When the (100) surface of BAsSe3 (P21/c) is calculated with r²SCAN+rVV10, the surface energy σ is 0.1 J m⁻².
When a Ra₆AgS₅(103̄) slab (P2₁/m, #11) is calculated with r²SCAN+rVV10, the workfunction is 2.1 eV.
We ran r²SCAN on LaPaNi₂Si₂ (P3̄m1, #164) and found that its modulus of rigidity is 41 GPa and its elastic modulus (E) is 111 GPa.
We ran HSE on NaBiNiTeO₆ (R3, #146) and found that its calculated E_gap is 3.9 eV.
We ran r²SCAN+rVV10 on a CdInF₃(100) slab (Pnma, #62) and found that its surface energy σ is 0.5 J m⁻².
When MgCd2Te3 (P42/mnm) is calculated with r²SCAN+rVV10, the cell volume per atom is 36 Å3/atom.
We ran r²SCAN+rVV10 on Na₂Pb₂TeSe₂ (R3m, #160) and found that its net magnetization is 0.0 Bohr magnetons per atom.
When Hf2Ti9SbO24 (P2) is calculated with HSE, the density is 5.60 g/cm3 and the E_hull (compound itself excluded from the hull) is 50 meV/atom.